When CuAg2ZnGa [Imm2] is calculated with r2SCAN, the C11 is 153 GPa, the C12 is 63.9 GPa, the C13 is 61.8 GPa, the C22 is 183 GPa, the C23 is 85.7 GPa and the C33 is 179 GPa.